Calculated properties

Crystal; Symmetry; Case; Method; Remark; Calculated bandgap energy [eV]
Zr4CSb4; I4/mmm; -; DFT-PBE; -; 0.00
RuCo2Cu; Cm; -3% biaxial strain in the (100) plane; DFT-PBEsol; -; 0.00
Sc2CuGa8; P4/mmm; on the lattice of Lu2CuGa8; DFT-PBE; -; 0.00
Pb2HfTiO6; Fm-3m; -; PBE0; doubtful: the step to a band edge, which was taken from another method's bands, may not hold here; 4.60
RuCuGa6; P-6m2; -; DFT (LDA); -; 0.00
Ga4C; R-3m; +1% biaxial strain in the (0001) plane; LAK; -; 0.00
WSSe; -; free-standing 2D crystal; GFN1-xTB (tight binding); -; 2.13
K2CaC2O6; R-3m; -; HSE06@PBE; -; 6.54
NbMoN2; P-3m1; +0.8% (0001) biaxial strain; DFT-PBE; -; 0.00
Cd2SSe; P-4m2; uniaxial strain ∥ [100]: +2%; MS2; -; 1.00
ScAlN2; R-3m; +3.6% (10-10) biaxial strain; HSE06+D3(BJ); -; 1.57
GaAlN2; Pm; +1.5% biaxial (100) strain at constant perpendicular cell length; HSE06@PBE; -; 2.79